RPBE ΔSCF on r2SCAN+rVV10 geometries gives a surface Ru atom (bonded to H and 9 Ru, and to C of the adsorbate; 0.1 Å above the adsorbate-free surface's top heavy atom; one of 2 alike) beside the adsorbed product of the step Ru(EtCp)2 → C14H17Ru* + H* (Ru(EtCp)2 dissociates at a C-H bond of an ethyl's CH3) on bare Ru(0001) surface (adsorption density 0.99 nm⁻²) (remark: its lab check passed, but had no case like this; the product may have lower forms) a BE(Ru 3d5/2) relative to the Fermi edge with single-line experimental calibration of 279.81 eV and a binding energy offset of the ruthenium 3d5/2 photoemission peak from the substrate's own peak of -0.18 eV.

RPBE ΔSCF on r2SCAN+rVV10 geometries gives a surface Ru atom (bonded to 6 Al and 4 Ru, and to Ti of the adsorbate; 0.1 Å below the adsorbate-free surface's top heavy atom) beside intact adsorbed TiF4 on bare, unpassivated (110) RuAl (adsorption density 1.00 nm⁻²) (remark: its lab check passed, but had no case like this; its calibration, in a metal, may not carry over) a BE(Ru 3d5/2) relative to the Fermi edge with single-line experimental calibration of 278.87 eV.